{"formula": "Mg2Cd2S3Se", "sg": "Cm", "case": "neutral V(Mg) (next to 3 S and 1 Se), calculated in a cell of 32 atoms", "xc": "DFT (LDA)", "remark": "doubtful: the moment doesn't fit the electron count, so bands are partly filled on this k-mesh", "net spin magnetic moment per cell [μ_B]": 1.776, "largest on-site spin moment [μ_B]": 0.408}
{"formula": "LT-TiPtGe", "case": "Ir(Ge), 1 out of 8", "xc": "DFT-PBEsol", "remark": "doubtful: the moment doesn't fit the electron count, so bands are partly filled on this k-mesh", "net spin magnetic moment per cell [μ_B]": 0.557, "largest on-site spin moment [μ_B]": 0.217}